First-principles data

| crystal | space group | functional | computed energy band gap [eV] |
|---|---|---|---|
| CsGdBeF6 | P21/m | HSE06 hybrid DFT | 9.61 |